Formula	Space group	Functional	Result
Au2 Ba1 Zn5	Immm, #71	r²SCAN	electronic DOS at the Fermi energy 0.42 per eV per atom
Mn3 N1 Nb3	I41md, #109	r²SCAN	stiffness matrix element C11 325 GPa; stiffness matrix element C12 79.2 GPa; stiffness matrix element C13 67.0 GPa; stiffness matrix element C33 326 GPa; stiffness matrix element C44 110 GPa; stiffness matrix element C66 128 GPa